rutile-type TiO2 with 1 Al on the Ti sublattice and 1 F on the O sublattice per 8-formula-unit cell, energetically preferred among sampled configurations, (110) thin film coherent with SnO2, P1 structure, axes a ≤ b of the rutile parent cell | PBEsol on r2SCAN+rVV10 geometries (remark: not checked against measurements) | mean Born effective charge of Al along a 3.65 e | mean Born effective charge of Al along b 3.70 e | mean Born effective charge of Al along c 3.96 e | mean Born effective charge of Ti along a 5.47 e | mean Born effective charge of Ti along b 5.32 e | mean Born effective charge of Ti along c 5.40 e
TiO2 in the rutile structure with Al on 2 of the Ti sites and 1 O site left vacant in 8 formula units, lowest-energy arrangement considered, +2% biaxial epitaxial strain, (100) film, SG P1, axes as in ideal rutile | PBEsol on r2SCAN+rVV10 geometries (remark: not checked against measurements) | mean Born effective charge of Al along a 3.40 e | mean Born effective charge of Al along b 3.53 e | mean Born effective charge of Al along c 3.52 e | mean Born effective charge of Ti along a 5.02 e | mean Born effective charge of Ti along b 5.29 e | mean Born effective charge of Ti along c 6.30 e
rutile TiO2 with 1 Al for Ti and 1 Sb for Ti in 16 formula units, lowest arrangement found, stress-free, space group Fmm2, the ideal rutile cell's axes a ≤ b | PBEsol on r2SCAN+rVV10 geometries (remark: not checked against measurements) | mean Born effective charge of Al along a 3.77 e | mean Born effective charge of Al along b 3.77 e | mean Born effective charge of Al along c 3.74 e | mean Born effective charge of O along a -2.94 e | mean Born effective charge of O along b -2.94 e | mean Born effective charge of O along c -3.55 e
rutile TiO2 with 2 Al for Ti and 1 O vacancy in 16 formula units, lowest arrangement found, (101) film strained 50% of the way to the lattice of SnO2, space group P1, the ideal rutile cell's axes | PBEsol on r2SCAN+rVV10 geometries (remark: not checked against measurements; the rutile cell can't hold a distortion that may lower it; for one orientation of the dopants) | mean Born effective charge of Al along a 3.90 e | mean Born effective charge of Al along b 3.91 e | mean Born effective charge of Al along c 3.52 e | mean Born effective charge of Ti along a 5.24 e | mean Born effective charge of Ti along b 5.26 e | mean Born effective charge of Ti along c 6.94 e
rutile cell of 8 TiO2 formula units with 1 Ti replaced with Al and 1 H inserted interstitially, energetically preferred among sampled configurations, (110) thin film coherent with RuO2, P1 structure, axes a ≤ b of the rutile parent cell | PBEsol on r2SCAN+rVV10 geometries (remark: not checked against measurements) | mean Born effective charge of Al along a 3.64 e | mean Born effective charge of Al along b 3.57 e | mean Born effective charge of Al along c 3.82 e | mean Born effective charge of Ti along a 5.87 e | mean Born effective charge of Ti along b 6.02 e | mean Born effective charge of Ti along c 6.55 e
rutile TiO2 with 2 Al for Ti and 1 O vacancy in 8 formula units, lowest arrangement found, (101) film clamped to the lattice of IrO2, space group P1, the ideal rutile cell's axes | PBEsol on r2SCAN+rVV10 geometries (remark: not checked against measurements) | mean Born effective charge of Al along a 3.48 e | mean Born effective charge of Al along b 3.41 e | mean Born effective charge of Al along c 3.51 e | mean Born effective charge of Ti along a 5.29 e | mean Born effective charge of Ti along b 5.13 e | mean Born effective charge of Ti along c 6.38 e
Ruddlesden-Popper Sr3Ti2O7 with 2 Al for Ti and 1 O vacancy in 2 formula units, lowest arrangement found, stress-free, space group Cmmm, the ideal Ruddlesden-Popper cell's axes a ≤ b | PBEsol on r2SCAN+rVV10 geometries (remark: not checked against measurements) | mean Born effective charge of Al along a 3.92 e | mean Born effective charge of Al along b 3.92 e | mean Born effective charge of Al along c 2.04 e | mean Born effective charge of O along a -2.51 e | mean Born effective charge of O along b -2.51 e | mean Born effective charge of O along c -2.49 e
(Al, Nb) co-doped Ruddlesden-Popper Sr3Ti2O7 (1 Al and 1 Nb on Ti sites per 2 formula units), lowest arrangement found, stress-free, space group Amm2, the ideal Ruddlesden-Popper cell's axes a ≤ b | PBEsol on r2SCAN+rVV10 geometries (remark: not checked against measurements) | mean Born effective charge of Al along a 4.02 e | mean Born effective charge of Al along b 4.02 e | mean Born effective charge of Al along c 3.53 e | mean Born effective charge of Nb along a 6.26 e | mean Born effective charge of Nb along b 6.26 e | mean Born effective charge of Nb along c 6.90 e
rutile TiO2 with 1 Al for Ti and 1 interstitial H in 8 formula units, lowest arrangement found, (110) film clamped to the lattice of SnO2, space group P1, the ideal rutile cell's axes a ≤ b | PBEsol on r2SCAN+rVV10 geometries (remark: not checked against measurements) | mean Born effective charge of Al along a 3.63 e | mean Born effective charge of Al along b 3.64 e | mean Born effective charge of Al along c 4.04 e | mean Born effective charge of Ti along a 5.51 e | mean Born effective charge of Ti along b 5.32 e | mean Born effective charge of Ti along c 5.61 e
rutile TiO2 with 2 Al for Ti and 1 O vacancy in 16 formula units, lowest arrangement found, (101) film at -2% biaxial strain, space group P1, the ideal rutile cell's axes | PBEsol on r2SCAN+rVV10 geometries (remark: not checked against measurements; the rutile cell can't hold a distortion that may lower it; for one orientation of the dopants) | mean Born effective charge of Al along a 3.93 e | mean Born effective charge of Al along b 3.90 e | mean Born effective charge of Al along c 3.44 e | mean Born effective charge of Ti along a 5.65 e | mean Born effective charge of Ti along b 5.58 e | mean Born effective charge of Ti along c 7.08 e
TiO2 in the rutile structure with Al on 2 of the Ti sites and 1 O site left vacant in 8 formula units, lowest-energy ordering sampled, (101) thin film, 50% of the misfit with SnO2 accommodated elastically, P1 structure, undistorted rutile axes | PBEsol on r2SCAN+rVV10 geometries (remark: not checked against measurements) | mean Born effective charge of Al along a 3.43 e | mean Born effective charge of Al along b 3.47 e | mean Born effective charge of Al along c 3.55 e | mean Born effective charge of Ti along a 4.92 e | mean Born effective charge of Ti along b 4.95 e | mean Born effective charge of Ti along c 6.33 e
CaTiO3 (perovskite, 8 f.u. cell, 1 Al in place of Ti, 1 F in place of O), lowest-energy configuration found, zero stress, space group P1, pseudocubic axes with a ≤ b ≤ c | PBEsol on r2SCAN+rVV10 geometries (remark: not checked against measurements) | mean Born effective charge of Al along a 4.05 e | mean Born effective charge of Al along b 4.07 e | mean Born effective charge of Al along c 3.31 e | mean Born effective charge of O along a -2.98 e | mean Born effective charge of O along b -2.99 e | mean Born effective charge of O along c -2.89 e
rutile-type TiO2 with 1 Al on the Ti sublattice and 1 F on the O sublattice per 8-formula-unit cell, most stable configuration found, (110)-oriented film, -2% in-plane biaxial strain, Cm symmetry, axes of the ideal rutile cell, a ≤ b | PBEsol on r2SCAN+rVV10 geometries (remark: not checked against measurements) | mean Born effective charge of Al along a 3.56 e | mean Born effective charge of Al along b 3.56 e | mean Born effective charge of Al along c 3.79 e | mean Born effective charge of Ti along a 5.64 e | mean Born effective charge of Ti along b 5.64 e | mean Born effective charge of Ti along c 6.78 e
rutile-type TiO2 with 1 Al on the Ti sublattice and 1 F on the O sublattice per 8-formula-unit cell, most energetically favorable configuration examined, (101) film epitaxially constrained to the RuO2 lattice, symmetry P1, ideal rutile parent-cell axes | PBEsol on r2SCAN+rVV10 geometries (remark: not checked against measurements; for one orientation of the dopants) | mean Born effective charge of Al along a 3.64 e | mean Born effective charge of Al along b 3.55 e | mean Born effective charge of Al along c 3.85 e | mean Born effective charge of Ti along a 5.97 e | mean Born effective charge of Ti along b 5.73 e | mean Born effective charge of Ti along c 6.90 e
rutile-type TiO2 with 1 Al on the Ti sublattice and 1 Cl on the O sublattice per 8-formula-unit cell, minimum-energy configuration among those examined, no residual stress, sp. gr. Cm, rutile parent-cell axes (a ≤ b) | PBEsol on r2SCAN+rVV10 geometries (remark: not checked against measurements) | mean Born effective charge of Al along a 3.60 e | mean Born effective charge of Al along b 3.60 e | mean Born effective charge of Al along c 3.96 e | mean Born effective charge of Ti along a 5.43 e | mean Born effective charge of Ti along b 5.43 e | mean Born effective charge of Ti along c 6.73 e
rutile TiO2 with 2 Al for Ti and 1 O vacancy in 8 formula units, lowest arrangement found, (101) film clamped to the lattice of RuO2, space group P1, the ideal rutile cell's axes | PBEsol on r2SCAN+rVV10 geometries (remark: not checked against measurements) | mean Born effective charge of Al along a 3.48 e | mean Born effective charge of Al along b 3.41 e | mean Born effective charge of Al along c 3.50 e | mean Born effective charge of Ti along a 5.31 e | mean Born effective charge of Ti along b 5.17 e | mean Born effective charge of Ti along c 6.39 e